Computed values

Si(100)-(2×1), with one H on each dimer atom, band of the bend of SiH bonded to three Si (4 modes per cell) at the reacting site before the step Si-H* + SiMe3Cl → Si-SiMe3* + HCl, 1.2 nm² cell
functional: r2SCAN+rVV10
remark: not checked against measurements; this method's intensities are noisy on Si and Ge, and weak ones by twofold or more
IR intensity per cell with the field normal to the surface: 1.1 km/mol

alpha-cristobalite SiO2 (101) surface carrying 4.9 × 10¹⁴ single silanols/cm², band of the Mo-O stretch of OH bonded to Mo (mixed with the motion of the slab's own bonds; one mode per cell) at the reacting site after the step O-MoCl4* + H2O → O-MoCl3(OH)* + HCl (earlier: MoCl5 binds at O-H and loses Cl as HCl), slab model with a cell area of 1.6 nm²
functional: rev-vdW-DF2
remark: not checked against measurements; the product may have lower forms; less sure, as it couples to atoms that were held
IR intensity per cell with the field normal to the surface: 6.1 km/mol